Calculated properties

1. Bi_3 cluster adsorbed on Ir(111), most stable configuration found, no reaction with the surface: PBEsol (remark: the same calculation in r2SCAN+rVV10 missed its lab check) binding energy per atom against isolated adatoms (positive if bound) -0.09 eV, energy to detach one atom as an isolated adatom -0.20 eV, binding energy per atom against free atoms (positive if bound) 4.52 eV
2. 6-atom Re nucleus on a substrate-free MoS₂ monolayer with one S vacancy for every 16 top S sites, most stable configuration found, no reaction with the surface: r2SCAN+rVV10 (remark: this method missed its lab check; each separated part has a vacancy of its own) binding energy per atom against isolated adatoms (positive if bound) 0.62 eV